First-principles data

With r2SCAN, static, by perturbation theory, we obtain for stibiotantalite (TaSbO4) a static Kurtz–Perry effective NLO coefficient dKP of 3.48 pm/V and a maximum co-polarised NLO coefficient d in the static limit of 5.50 pm/V.